DFT results

1. ordered Cd0.75Zn0.25Te (Pm), neutral point defect V_Cd (site 1 of 3), 32-atom supercell, referenced to the pure elements: DFT-PBEsol E_form 2.3 eV
2. C1 Ni3 (P6_322), (11-20) face, film thickness 4.5 Å: DFT (r2SCAN) γ_surf 2.5 J/m2
3. Ga1 La1 Pd4 Zn7 (Cm), far configuration: hybrid DFT (HSE06) (remark: doubtful: it includes the strain energy of another functional's geometry) pair binding energy (negative = bound) -0.013 eV
4. Ga2SbS4 (I4/m), (100) surface, 10.8 Å film: DFT-PBEsol work function φ 5.5 eV
5. Ga1 Ti3 (Pm-3m), (111) face, film thickness 11.5 Å: DFT (r2SCAN) average DOS within approximately ±0.2 eV of the Fermi level 1.308 states/eV per atom
6. Ag1 Rh1 Ti4 (P4/mmm), (110) face, film thickness 4.2 Å: optB88-vdW (remark: doubtful: it includes the strain energy of another functional's geometry) γ_surf 2.1 J/m2
7. InGaF6 (P-31c), neutral Ga-on-In antisite, 48-atom cell: hybrid DFT (HSE06) calculated widest DOS gap near the Fermi level E_F 6.891 eV, calculated HOMO-LUMO energy gap ΔE_HL 6.891 eV
8. MoCo3Al2 (P4/mmm): DFT-PBEsol average DOS within approximately ±0.4 eV of the Fermi level 0.584 states/eV per atom
9. Au1 Pd6 Sn1 (P-6m2): DFT (r2SCAN) average DOS within approximately ±0.4 eV of the Fermi level 0.894 states/eV per atom
10. Ca2PtAuN (P4/mmm): DFT (r2SCAN) lattice constant a 4.991 angstrom, lattice parameter c 3.856 angstrom
11. Cu2 La1 Sb2 Sr1 (P-3m1): r2SCAN+SOC (remark: doubtful: it includes the strain energy of another functional's geometry) formation enthalpy -0.9 eV per atom
12. Br4 Mn1 Rb2 (I4/mmm), point defect S_Br (next to 1 Mn), substitution level 1/16: LDA+U cell spin magnetic moment 1 Bohr magnetons, largest on-site spin moment 4.534 Bohr magnetons